Calculated properties

* SiPtO4 (I41md): DFT-HSE06 energy of formation -1.6 eV/atom
* lanthanum scandium oxide (LaScO₃) (Imma): DFT-HSE06 lowest optical phonon at the zone centre (negative if imaginary) 72.59 cm⁻¹
* Sr₂Rh (Fm-3m): DFT-PBEsol volume 31 Å³/atom
* ScSnTe (P4/nmm), (001) biaxial strain, ε = +0.5%: SevenNet-0 (machine-learned potential) volume 25 Å³/atom